LaNiGe [P63/mmc] was studied in HSE06 (remark: doubtful: it includes the strain energy of another functional's geometry), where its formation energy equals -0.77 eV per atom.
Within SevenNet-0 (machine-learned potential), Rh2Pt7 [P-31m] is found to have a formation energy of 0.00 eV per atom.
Within MACE-MPA-0 (machine-learned potential), LaAgAuGa2 [P4/nmm] is found to have a formation energy of -0.53 eV per atom.
Within LDA, MgGa2SnN4 [Pmm2] (remark: doubtful: it includes the strain energy of another functional's geometry) is found to have a formation energy of -0.59 eV per atom.
Within SevenNet-l3i5 (machine-learned potential), tungsten diphosphide [I4/mcm] is found to have a formation energy of -0.30 eV per atom.
HfTaVN3 [P3m1] was studied in PBEsol, where its formation energy equals -1.39 eV per atom.
MgGeTeO6 [P312] was studied in RPA@r2SCAN, where its formation energy equals -1.86 eV per atom.
PS2 [C2] was studied in PET-MAD-S 1.6+D3(BJ) (machine-learned potential), where its formation energy equals -0.20 eV per atom.
Within HSE06, Ba3SSe2 [P-3m1] is found to have a formation energy of -2.30 eV per atom.
Within r²SCAN, Ba2SiGeTe6 [P-1] (P-1 atomic arrangement with 0% mixed pairs) is found to have a formation energy of -0.86 eV per atom.
Al5Te6 [C2/m] was studied in PBEsol, where its formation energy equals -0.31 eV per atom.
Within r²SCAN, InCoS2 [P63/mmc] is found to have a formation energy of -0.45 eV per atom.
Ni7Ag2 [P-62m] was studied in HSE06 (remark: doubtful: the cell isn't fully relaxed), where its formation energy equals 0.12 eV per atom.
WPt7 [Fm-3m] was studied in r²SCAN, where its formation energy equals -0.06 eV per atom.
Within HSE06, HfAuZn4 [F-43m] (remark: doubtful: it includes the strain energy of another functional's geometry) is found to have a formation energy of -0.02 eV per atom.
Within PBEsol, HfPd4Zn [F-43m] is found to have a formation energy of -0.39 eV per atom.
Ge2PbC2 [Ima2] was studied in TM (remark: doubtful: it includes the strain energy of another functional's geometry), where its formation energy equals 0.72 eV per atom.
Within AM05, YPd [Cmcm] (remark: doubtful: it includes the strain energy of another functional's geometry) is found to have a formation energy of -0.86 eV per atom. Measurements on YPd (phase not stated) find a formation enthalpy of -190 kJ/mol (298 K, high temperature calorimetry).
Within r²SCAN, CrPt12Zn3 [P4/mmm] is found to have a formation energy of -0.37 eV per atom.
Mg3CdHf4Au6 [Pm] was studied in rVV10, where its formation energy equals -0.34 eV per atom.
Within HSE06, SrPbCuO2F2 [Cmcm] is found to have a formation energy of -2.01 eV per atom.
Within r2SCAN+rVV10, Ge2TeSe [P4/mmm] is found to have a formation energy of -0.06 eV per atom.
Cu2HfTe3 [C2/m] was studied in HSE06, where its formation energy equals -0.64 eV per atom.
TiSn2NbSe8 [P3m1] was studied in rVV10, where its formation energy equals -0.57 eV per atom.
wurtzite HgSe [P63mc] was studied in HSE06 (remark: doubtful: it includes the strain energy of another functional's geometry), where its formation energy equals -0.30 eV per atom. In experiments on HgSe (sphalerite, F-43m), the formation enthalpy is -58.6 kJ/mol.
Y8AsP3Sb4 [I4/mmm] was studied in TPSS (remark: doubtful: it includes the strain energy of another functional's geometry), where its formation energy equals -1.39 eV per atom.
VTi5ZrN7 [R3m] was studied in r²SCAN (remark: doubtful: it includes the strain energy of another functional's geometry), where its formation energy equals -1.83 eV per atom.
Within HSE06, Sr3RuS6 [R-3c] (remark: doubtful: it includes the strain energy of another functional's geometry) is found to have a formation energy of -1.10 eV per atom.
Within HSE06, Pd4In3Sn3 [P2/c] is found to have a formation energy of -0.54 eV per atom.
Within HSE06, TiCu2Al5 [I4/mmm] is found to have a formation energy of -0.31 eV per atom.
Within HSE06, Hf3AuCu2Zn3 [P-62m] (remark: doubtful: it includes the strain energy of another functional's geometry) is found to have a formation energy of -0.24 eV per atom.
Within SevenNet-0 (machine-learned potential), NaBe4As2P [C2/m] is found to have a formation energy of -0.33 eV per atom.